## bixbyite indium(III) oxide, silver substitutional on indium, charge -1, spin 1/2, on the In site with 6 O at a mean 2.19 Å, about C2 symmetry, nucleus: In with 6 O at 2.15 to 2.23 Å, 3.34 Å from the atom with the most spin, mean of 2 alike
HSE06 hybrid DFT results
¹¹⁵In nuclear quadrupole coupling constant: -101 MHz
η: 0.89
spin density integrated over the atom's Voronoi cell: -0.002 electrons
net s-electron spin within the atom's projector augmented-wave sphere: -0.002 electrons
PAW-sphere p spin population of the atom: -0.001 electrons